First-principles data

Co2MnO5(OH) (space group Cm), (001) surface
functional: r2SCAN+rVV10
surface energy σ: 1.53 J/m²